C on O's site with added H near the interface of amorphous SiO2 on amorphous InGaZnO4 (model 2) (1.7 Å into the amorphous SiO2 from interface 1) was studied in r2SCAN meta-GGA (remark: one site in one model; a metastable level in HSE06; the passivant doesn't stay bonded at the defect; includes a wider rearrangement of the stack; an unsure charge correction; the same calculation in HSE06 missed its lab check), where its (+4/+3) charge transition level above the a-InGaZnO4 VBM equals 1.03 eV.